r²SCAN molecular dynamics run on α-quartz SiO₂(0001) with 9.7 geminal silanols per nm² after substituting F for 9.7 OH per nm², one impact of a neutral 25 eV Ar atom, polar angle 0°, aim 0.1 Å from highest Si, trajectory clearing F at 1.3 Å above the top by 0.91 Å and Si at the top by 0.10 Å, T_slab = 0 K, at F_max on the projectile (remark: the total energy wasn't well conserved; one trajectory, not a mean) finished: projectile KE = 15.19 eV
PBEsol ΔSCF on r²SCAN+rVV10 geometries run on bare Co(0001), surface Co atom (bonded to 9 Co, and to C and O of the adsorbate; level with the adsorbate-free surface's top heavy atom; one of 3 alike) beside intact adsorbed tricarbonyl(1,3-cyclohexadiene)ruthenium, coverage 1.19 per nm² (remark: its lab check passed, but had no case like this; about the mean of a spin-split line) finished: Co 2p3/2 binding energy shift relative to the substrate peak = -0.11 eV
PBEsol + Landauer transport run on Si at the Σ7 (321)[-111] symmetric tilt grain boundary in fcc Cu, substituting for Cu, 4.18 solute atoms per nm² (remark: the same calculation in r2SCAN missed its lab check on pure metals' clean boundaries; may not be converged) finished: change in specific resistance relative to the clean grain boundary = 0.173 fΩ m², AR = 0.329 fΩ m², mean reflection coefficient for electrons = 27.3 %, specific Landauer conductance (per unit area) = 0.8313 ×10¹⁵ S/m²
harmonic transition-state theory on r²SCAN+rVV10//rev-vdW-DF2 run on the reaction MoO(OH)* + H* → MoO* + H2O* on Si-terminated hexagonal MoSi2(10-11) (remark: the same calculation in rev-vdW-DF2 missed its lab check on barriers; the saddle is only one stage's, and another may be higher; the barrier may be far too high, as the path may not begin at the reactant's lowest pose; DFT didn't follow the whole path) finished: 200 °C forward rate constant per site at unit coverages, log10(k/s⁻¹) = -8.6, 300 °C forward rate constant per site at unit coverages, log10(k/s⁻¹) = -4.7, 400 °C forward rate constant per site at unit coverages, log10(k/s⁻¹) = -2.0, log10 of the reverse rate coefficient in s⁻¹ per surface site at 300 °C, for unit coverages of the reacting species = 9.2
PBEsol ΔSCF on r²SCAN+rVV10 geometries run on bare m-HfO₂(1̄11) surface, Si atom (in Br3Si; bonded to 3 Br, and to O of the surface) of reacted SiBr4 (split into Br3Si (on Hf and O) and Br (on Hf)), surface concentration Γ = 0.76 nm⁻² (remark: not checked against measurements; other products may be lower) finished: Si 2p3/2 binding energy shift relative to Si bonded to 4 Br in gas-phase SiBr₄ = -0.98 eV
r²SCAN on HSE06 geometries run on monoclinic zirconia in P2₁/c, No. 14, Pt atom occupying a Zr lattice site, charge -1, spin 1/2, about C1 symmetry, nucleus: O with 1 Pt at 2.12 Å and 3 Zr at 2.16 to 2.31 Å, 2.12 Å from the atom with the most spin (remark: this charge is never the stable one; in a test radical the isotropic part was over 25% off the all-electron value) finished: ¹⁷O Fermi contact term = -7.96 MHz, electron–nuclear dipolar coupling constant T for ¹⁷O (A∥ = A_iso + 2T) = -2.28 MHz
DD-RSH-CAM run on MgZnSe₂ in P4̄m2, No. 115, Si interstitial defect, ordered phase of the alloy finished: r_min(Si–Se), charge state q = +2 = 2.45 angstrom, r_min(Si–Se), charge state q = +1 = 2.37 angstrom, r_min(Si–Zn), charge state q = 0 = 2.30 angstrom, r_min(Si–Zn), charge state q = -2 = 2.32 angstrom
r²SCAN run on NiSi in Pnma, As-H pair (As on Si's site and interstitial H), MnP type structure, 96-site supercell, 2.20 Å apart, sharing 3 host neighbours, H beside 3 Ni and 1 Si (remark: not checked against measurements) finished: binding energy of the complex (positive if association is favoured) = -0.270 eV
PBEsol run on theta-alumina, La interstitial defect, in the energetically most favorable arrangement on its migration route (remark: a rival form or path lies close; not checked against measurements) finished: relaxation volume ΔV_rel of the +3 charge state, Fermi energy at the valence band edge = 25.2 Å³, defect relaxation volume in charge state +3 at EF = E_CBM = 46.7 Å³
harmonic transition-state theory on rev-vdW-DF2 run on CH₃CH₂OH* decomposition to CH₃CHOH* and H* on the (111) face of rhodium carrying 1.9 acetylacetonate groups per square nanometer, 1.57 nm² cell, acac: acetylacetonate (remark: this method missed its lab check on clean surfaces' barriers; any barrier to entering the layer is left out) finished: log10 of the unblocked reaction probability per gas-surface encounter at 300 °C (no blocking by the layer) = -3.0
rev-vdW-DF2 run on AlH(CH3) adsorbed on Al/Rh-terminated RhAl(110) precovered with 11.9 F per nm², 1.01 nm² cell (remark: the surface itself rearranges; an adsorbed state may be short-lived; the layer has a lower arrangement that the search missed; may include a further rebuilding of the surface) finished: net charge of the adsorbed species by Bader analysis = 1.34 e, work function shift upon adsorption = -0.56 eV, largest harmonic frequency of the adsorbed species = 3038 cm-1
HISS run on β-gallium oxide in C2/m, No. 12, S atom occupying an O lattice site adjacent to a H interstitial defect, O site surrounded by 3 Ga atoms averaging 1.91 Å away, m_tot(q = +2) = 1 μB, m_tot(q = +1) = 0 μB (remark: one charge is never the lowest (negative U); the pair isn't bound at some charges; such values missed their lab check) finished: Franck–Condon energy EFC in final charge state +2, from the ground-state geometry of initial charge state +1 = 1.08 eV, dimensionless Huang–Rhys coupling constant S for the defect relaxing in charge state +2 from its charge +1 geometry = 32, ħω_eff, charge state q = +2, along the +2/+1 configuration coordinate = 27 meV, Franck–Condon energy EFC in final charge state +1, from the ground-state geometry of initial charge state +2 = 1.17 eV, dimensionless Huang–Rhys coupling constant S for the defect relaxing in charge state +1 from its charge +2 geometry = 34, ħω_eff, charge state q = +1, along the +2/+1 configuration coordinate = 29 meV
PBE0-D3(BJ)/SMD//B3LYP-D4 with no outer waters run on aqueous conversion of [CeF3(OH)(H2O)2]⁻ (roughly octahedral, doublet) to [CeF3(OH)]⁻ (tetrahedral, doublet), mass-balanced with liquid-phase water (remark: not checked against measurements) finished: standard Gibbs energy change (ΔG°, 25 °C) = -9.4 kJ mol⁻¹
spin-polarized r²SCAN+rVV10 on geometries relaxed without spin run on MFM capacitor at V = 0 (film: Pca21 Hf₀.₅Zr₀.₅O₂ (001), both electrodes: TaN (111) with Ta termination), ordered-alloy film of 8 cation layers, rocksalt TaN strained to the film lattice, monodomain with sharp interfaces, P relative to cubic fluorite, 1/2 F added per outermost cation at the top interface, P directed toward the top electrode (remark: the same calculation in HSE06 missed its lab check; an electrode reconstructed) finished: n-type SBH (polarization away from the interface) = 0.99 eV, electron injection barrier at the electrode to which the polarization points = 0.79 eV, Schottky barrier for holes ΦBp (P away from the contact) = 3.63 eV, φBp at the interface where P points from the film into the electrode = 3.83 eV
PBEsol on HSE06 geometries run on w-aluminum nitride, Li atom occupying an Al lattice site, charge 0, spin 1, about Cs symmetry, nucleus: Al with 4 N at 1.87 to 1.89 Å, 1.89 Å from the atom with the most spin, mean of 2 alike (remark: the sign means little, as η is near 1) finished: quadrupole coupling constant CQ(²⁷Al) = -3.31 MHz
r²SCAN run on amorphous 3:1:2 indium-gallium-zinc oxide, In atom (bonded to 6 O; 3.50 Å from the defect) at interstitial H (charge -1; as a hydroxyl; nearest metals Ga at 2.4 Å, Ga at 2.5 Å, In at 2.6 Å, In at 2.7 Å and Zn at 3.2 Å) (remark: such values missed their lab check, which had only other elements; a learned potential made the glass; it may ionize in a larger cell; metals trap two of the electrons, and in HSE06 such forms are almost never as stable as charge +1) finished: C_Q (e²qQ/h) of ¹¹⁵In = -287 MHz, ηQ = 0.13
HSE06 on r²SCAN geometries run on amorphous oxide of In and Ga in the atomic ratio 1:2, O atom (neighbours Ga at 1.95 Å (which has 5 O), Ga at 1.99 Å (6 O), In at 2.13 Å (6 O), Ga at 2.34 Å (5 O); 2.4 Å from the defect) at interstitial H (charge -1; as H on metal; nearest metals Ga at 1.7 Å, Ga at 1.9 Å, In at 3.3 Å, Ga at 3.4 Å and Ga at 3.4 Å) (remark: such values missed their lab check; a learned potential made the glass; usually not the lowest form at this charge) finished: ¹⁷O QCC (C_Q) = 1.74 MHz, ηQ = 0.60
HSE06 run on C on O's site with added H near the interface of amorphous HfO2 on amorphous InGaZn4O7, 6.2 Å into the amorphous InGaZn4O7 from interface 1 (remark: one site in one model; this method missed its lab check) finished: isotropic C1̄3 hyperfine parameter of the atom with the largest spin population, charge +4 = 61.7 MHz
binary-encounter-Bethe (BEB) theory on G0W0 levels//ωB97X-D3(BJ) run on gaseous ReF, name: rhenium monofluoride (remark: not checked against measurements; a ground state's spin is unsure) finished: k_ion (Maxwellian electrons, kBT = 2 eV) = 6.7e-16 m³/s, k_ion (Maxwellian electrons, kBT = 3 eV) = 3.7e-15 m³/s, k_ion (Maxwellian electrons, kBT = 5 eV) = 1.7e-14 m³/s, k_ion (Maxwellian electrons, kBT = 10 eV) = 6.8e-14 m³/s
LAK on r²SCAN geometries run on GaAs (space group F-43m) doped with Ca to 1.4×10²¹ cm⁻³ (6.25% substitution of Ga), without spin-orbit coupling, periodic arrangement of neutral dopant atoms, undoped bulk r2SCAN cell dimensions (remark: not checked against measurements) finished: ΔEV on doping (host-core aligned) = 0.094 eV, remaining spectral weight at the top of the valence band = 88 %, projection of the VBM state onto Ca = 4.5 %, energy shift of the bottom of the conduction band on doping, with the cores of the host atoms lined up = 0.111 eV, fraction of spectral weight preserved at the conduction band edge = 84 %, Ca character of the CBM = 0.0 %
transition-state theory on r²SCAN+rVV10 with RPBE's prefactor run on one Cr adatom at the A step of Ni(111), the step with a square microfacet (remark: this method missed its lab check on barriers) finished: hopping rate per path along the step edge, at its foot, at 25 °C = 2.9e+08 s⁻¹, hopping rate per path along the step edge, at its foot, at 100 °C = 1.9e+09 s⁻¹, hopping rate per path along the step edge, at its foot, at 250 °C = 1.6e+10 s⁻¹, hopping rate per path along the step edge, at its foot, at 400 °C = 5.2e+10 s⁻¹
HSEsol run on wurtzite GaN in P63mc, Ge on Ga's site next to Li on Ga's site, in its lowest form at each charge (remark: not checked against measurements) finished: lowest eigenvalue of the elastic dipole tensor in charge state 0 (positive for lattice expansion) = -1.3 eV, intermediate eigenvalue of the elastic dipole tensor in charge state 0 (positive for lattice expansion) = 2.2 eV, highest principal component of the elastic dipole tensor, P_max (charge state 0, positive for expansion of the host) = 2.4 eV
r²SCAN on r²SCAN+rVV10 geometries run on hydroxylated wurtzite ZnO(0001), with 5.6 bridging OH per nm², adsorbed product of the step O-ZnEt* + OH → O-Zn(OH)* + Et (earlier: ZnEt2 binds at O-H and loses Et as C2H6), coverage 0.92 per nm² (remark: the slab has an unscreened polarization field; the product may have lower forms) finished: ΔE_vac (adsorbate-covered minus adsorbate-free surface) = 0.70 eV
HSE06 run on diamond-cubic germanium in Fd3̄m, No. 227, substitutional Rh dopant, charge-state-specific ground-state geometry finished: principal value of the isotropic elastic dipole tensor, P, for q = +1 and EF = E_VBM (positive = expansive) = -1.8 eV
LAK on r²SCAN geometries run on amorphous oxide of In and Ga in the atomic ratio 2:1, O atom (bonded to 2 In and 2 Ga at 1.87 to 2.42 Å), pristine, quenched model 5 (remark: such values missed their lab check; a learned potential made the glass) finished: ¹⁷O QCC (C_Q) = 2.32 MHz
HSE06 run on silicon-I, F interstitial defect adjacent to an O interstitial defect, total magnetization (μB): 1 for q = 0, 0 for q = -1, metastable minimum for q = -1 (remark: one charge is never the lowest (negative U); one charge would lose its carrier to a band; such values missed their lab check) finished: Franck–Condon energy EFC in final charge state 0, from the ground-state geometry of initial charge state -1 = 0.17 eV, dimensionless Huang–Rhys coupling constant S for the defect relaxing in charge state 0 from its charge -1 geometry = 7.5, ħω_eff, charge state q = 0, along the 0/-1 configuration coordinate = 23 meV, Franck–Condon energy EFC in final charge state -1, from the ground-state geometry of initial charge state 0 = 0.13 eV, dimensionless Huang–Rhys coupling constant S for the defect relaxing in charge state -1 from its charge 0 geometry = 5.6, ħω_eff, charge state q = -1, along the 0/-1 configuration coordinate = 24 meV
LAK on r²SCAN geometries run on amorphous Ga-Zn oxide (Ga:Zn = 1:5), Zn atom (bonded to 4 O; 3.60 Å from the defect) at an O vacancy (charge 0; the missing O was bonded to 1 Ga and 3 Zn; nearest metals Zn at 1.5 Å, Zn at 1.6 Å, Zn at 1.6 Å, Ga at 2.6 Å and Zn at 3.2 Å) (remark: such values missed their lab check; a learned potential made the glass) finished: C_Q (e²qQ/h) of ⁶⁷Zn = -15.7 MHz
rev-vdW-DF2 run on the reaction CH3CH2OH* → CH3CH2O* + H* on Mo(110) precovered with 2.3 acac per nm², 1.75 nm² cell, acac: acetylacetonate (remark: this method missed its lab check on clean surfaces' barriers; the layer has a lower arrangement that the search missed; the barrier may be too high, as the path starts above the reactants' lowest state; the clean surface's cell may differ in width) finished: transition-state energy relative to that on the clean surface, both referenced to the gas phase = 0.39 eV
r²SCAN molecular dynamics run on bare InAs(110) surface, recoil ejection of In from the surface, one trajectory with 6.49 eV imparted along the outward normal to In lying 0.72 Å below the uppermost atom and held to the surface by 3 In-As bonds, 1.57 nm² surface cell at 0 K finished: ΔE_pot(t = 16.28 fs) = 0.52 eV, ΔE_pot(t = 33.99 fs) = 1.44 eV, ΔE_pot(t = 50.29 fs) = 2.19 eV, ΔE_pot(t = 71.73 fs) = 2.58 eV, ΔE_pot(t = 94.18 fs) = 2.92 eV, ΔE_pot(t = 113.84 fs) = 3.30 eV
HSE06 run on HfZrO4 in Pc, Sr on Hf's site next to Ta on Hf's site, polar orthorhombic phase, Hf and Zr in alternate (001) planes, charge 0, spin 1/2, about C1 symmetry, nucleus: O with 1 Hf at 2.08 Å, 1 O at 2.08 Å, 1 Zr at 2.10 Å and 1 Sr at 2.33 Å, with the most spin (remark: this charge is never the stable one) finished: smallest-magnitude principal value of the ¹⁷O hyperfine tensor = 40.6 MHz, intermediate-magnitude principal value of the ¹⁷O hyperfine tensor = 41.7 MHz, oxygen-17 hyperfine interaction tensor eigenvalue farthest from zero = -248 MHz, core-polarization contribution to the ¹⁷O isotropic hyperfine coupling constant = 82.8 MHz
PBEsol (partly with r²SCAN force constants) + T-matrix run on indium gallium zinc oxide (ZnInGaO₄) in R3m, No. 160, Sb atom occupying a Zn lattice site, ordered configuration, +2 charge state, spin moment 1 μB (remark: not checked against measurements; the defect's scattering is probably a little low; a charged defect's resonance can depend on the cell's size; leaves out scattering by the defect's spin or reorientation; the real, disordered material conducts heat much less well) finished: frequency of the lowest phonon-scattering resonance, sharp or broad, determined from scattering phase shifts = 2.1 THz
LC-ωPBE-D3(BJ)/SMD//B3LYP-D4 run on Si-O scission by HF(aq) in Si(OH)₃-OSn(OH)₃ (Sn silicate cluster), microsolvated by 3 extra waters, 1 mol/L etchant, associative route (remark: this method missed its lab check; includes the metal's uptake of water; the metal may hold too few waters; forms with a further bridge, which can be much lower, were left out) finished: ΔGPC relative to isolated reactants (T = 25 °C) = -35.6 kJ mol⁻¹